Calculated properties

With DFT (r2SCAN), we obtain for Sr3Ca2Ag4 [No. 12] a second-order elastic constant C46 of -1.3 GPa. Calculations on Bi2MnInO6 [No. 1] with r2SCAN+U yield a second-order elastic constant C45 of 0.6 GPa, a second-order elastic constant C46 of 0.7 GPa and a second-order elastic constant C56 of 5.4 GPa. With DFT (r2SCAN), we obtain for Mg6IrPt5 [No. 10] a second-order elastic constant C11 of 239 GPa, a second-order elastic constant C12 of 114 GPa, a second-order elastic constant C13 of 56.8 GPa, a second-order elastic constant C22 of 208 GPa, a second-order elastic constant C23 of 110 GPa and a second-order elastic constant C33 of 246 GPa. Calculations on TaPd3Pt4 [No. 139] with DFT (r2SCAN) yield a second-order elastic constant C11 of 321 GPa, a second-order elastic constant C12 of 191 GPa, a second-order elastic constant C13 of 191 GPa, a second-order elastic constant C33 of 317 GPa, a second-order elastic constant C44 of 103 GPa and a second-order elastic constant C66 of 118 GPa. With DFT (r2SCAN), we obtain for Cr5S8 [No. 12] a second-order elastic constant C46 of -2.6 GPa. Calculations on Ni3Mo2O8(SeO3) [No. 2] with r2SCAN+U yield a second-order elastic constant C24 of 5.2 GPa, a second-order elastic constant C25 of 3.7 GPa, a second-order elastic constant C26 of 3.3 GPa, a second-order elastic constant C34 of 14.3 GPa, a second-order elastic constant C35 of 13.4 GPa and a second-order elastic constant C36 of 0.4 GPa. Calculations on Sr2ZnZrS5 [No. 36] with DFT (r2SCAN) yield a second-order elastic constant C11 of 127 GPa, a second-order elastic constant C12 of 29.2 GPa, a second-order elastic constant C13 of 29.7 GPa, a second-order elastic constant C22 of 79.8 GPa, a second-order elastic constant C23 of 40.2 GPa and a second-order elastic constant C33 of 71.3 GPa. Calculations on ZrSiAs2 [No. 6] with DFT (r2SCAN) yield a second-order elastic constant C44 of 69.4 GPa, a second-order elastic constant C55 of 80.5 GPa, a second-order elastic constant C66 of 103 GPa, a second-order elastic constant C15 of 6.9 GPa, a second-order elastic constant C25 of 3.5 GPa and a second-order elastic constant C35 of 13.7 GPa.